LaCN2Cl [P21/m, No. 11] was studied in DFT (PBEsol), where its modulus of rigidity (Hill average) equals 38.97 GPa, its Hill-averaged Young's modulus equals 101.2 GPa, its ν_VRH equals 0.298, its isotropic aggregate V_P equals 5.443 km/s, its polycrystalline shear wave velocity equals 2.917 km/s and its Θ_D (elastic) equals 388.6 K.
Neutral V_Te (site 2 of 5) in Hg6SeTe5 [Pm, No. 6] (24-atom simulation cell, with respect to the elemental phases) was studied in hybrid DFT (HSE06) (remark: doubtful: it includes the strain energy of another functional's geometry), where its formation energy E_f equals 1.44 eV.
Within hybrid DFT (HSE06), VRh3 [P63/mmc, No. 194] is found to have a DOS within ~0.2 eV of E_F of 0.469 states/eV per atom.
Within PET-OMat-S (machine-learned potential), the La2Rh2Ga (110) surface [Cmce, No. 64] (7.6-Å-thick slab) is found to have a surface formation energy of 0.97 J m-2.